Crystal & Method & ΔG$_{seg}$ (bulk → GB) [eV] & E$_{seg}$,min [eV] & Volume change per solute atom [Å³] \\
\hline
F solute in Cu at 650 K & DFT-r2SCAN & -0.923 & -1.23 & 0.606 \\
Zr solute in Ag at 550 K & DFT-r2SCAN & -0.153 & -0.243 & 4.83 \\
Be in Ag at 650 K & DFT-r2SCAN & -0.591 & -0.863 & -7.07 \\
Bi solute in Cu at 550 K & DFT-r2SCAN & -1.05 & -1.52 & 16.3 \\